Simulation summary

intermetallic Nb3Ag2 in P6_3/mmc by MS0 → formation energy 0.74 eV per atom